{"formula": "tetragonal Hf2ZrPd2", "sg": "P4/mbm, tetragonal", "xc": "DFT-r2SCAN", "volume per atom [A^3/atom]": 19}
{"formula": "triclinic RbFeSi3O8", "sg": "P-1, triclinic", "xc": "r2SCAN+U", "volume per atom [A^3/atom]": 15}
{"formula": "orthorhombic Y3Ga5", "sg": "Pnma, orthorhombic", "xc": "DFT-r2SCAN", "volume per atom [A^3/atom]": 21}
{"formula": "tetragonal Ba2Ir4Sn3Sb", "sg": "P-4m2, tetragonal", "xc": "DFT-r2SCAN", "volume per atom [A^3/atom]": 23}
{"formula": "orthorhombic La2Pt5Al3", "sg": "Ibam, orthorhombic", "xc": "DFT-r2SCAN", "volume per atom [A^3/atom]": 19}
{"formula": "orthorhombic CeRuH5", "sg": "Immm, orthorhombic", "xc": "DFT-r2SCAN", "volume per atom [A^3/atom]": 9}
{"formula": "monoclinic La2Mg2Sb3", "sg": "C2/m, monoclinic", "xc": "r2SCAN+rVV10", "volume per atom [A^3/atom]": 30}
{"formula": "rhombohedral Ti3Fe8Ge", "sg": "R3m, rhombohedral", "xc": "DFT-r2SCAN", "volume per atom [A^3/atom]": 13}